Computed values

Crystal; Symmetry; Case; Method; Result
monoclinic NbPtSe₂Te₂; Pm; same cell size and shape as VPtSe₂Te₂; PBE+D3(BJ); calculated band gap 0.00 eV
trigonal CoNiCu; P3m1; -0.8% strain applied along the [11-20] axis; GGA-PBE; avg. transverse strain ε_T 0.236 %